CaMgAu4Zn2 [R-3m, #166] was studied in r²SCAN, where its imaginary part of the dielectric constant due to interband transitions at 0.5 eV equals 95, its imaginary part of the dielectric constant due to interband transitions at 0.75 eV equals 45, its imaginary part of the dielectric constant due to interband transitions at 1 eV equals 38, its imaginary part of the dielectric constant due to interband transitions at 1.25 eV equals 29, its imaginary part of the dielectric constant due to interband transitions at 1.5 eV equals 18 and its imaginary part of the dielectric constant due to interband transitions at 2 eV equals 9.1.
YGaGe [P3m1, #156] was studied in r²SCAN, where its imaginary part of the dielectric constant due to interband transitions at 3 eV equals 19 and its imaginary part of the dielectric constant due to interband transitions at 5 eV equals 9.7.